With HSE06, we obtain for Se substituting for O in antiperovskite Ba3SnO (Pm-3m) (1 in 8) a calculated E_LUMO − E_HOMO of 0.000 eV.